DFT results

InGaZnO$_4$ in the amorphous state, O atom (bonded to 2 In and 1 Ga; 3.89 Å from the defect) at an O vacancy (charge +2; the missing O was bonded to 1 Ga and 2 Zn; nearest metals Zn at 2.2 Å, Ga at 2.5 Å, Zn at 2.8 Å, Ga at 3.1 Å and Ga at 3.5 Å) by LAK on r2SCAN geometries (remark: such values missed their lab check; a learned potential made the glass) -> ¹⁷O quadrupole coupling constant (C_Q) -4.43 MHz